S substituting for O (1-fold site) in AgCrO3F [C2/m] (1 in 12) was studied in rVV10, where its lattice constant a equals 9.802 Å, its lattice constant b equals 8.002 Å, its lattice constant c equals 4.589 Å, its mean distance from the doped site to its nearest neighbour equals 2.127 Å and its change in volume per atom equals 2.871 %.
Within TM, Zr(Pt) in rhombohedral platinum telluride PtTe [R-3m, no. 166] (1 in 14) (remark: doubtful: it includes the strain energy of another functional's geometry) is found to have a substitution energy of -0.7 eV.